crystal & case & method & remark & quadrupole coupling C_Q of ¹⁷O [MHz] \\
\hline
amorphous InGaZnO4 & O atom (bonded to 1 In, 1 Ga and 3 Zn; 3.32 Å from the defect) at an O vacancy (charge +2; the missing O was bonded to 1 Ga and 3 Zn; nearest metals Zn at 2.1 Å, Zn at 2.6 Å, Zn at 2.7 Å, Ga at 2.9 Å and In at 3.5 Å) & HSE06 on r2SCAN geometries & such values missed their lab check; a learned potential made the glass & -3.66 \\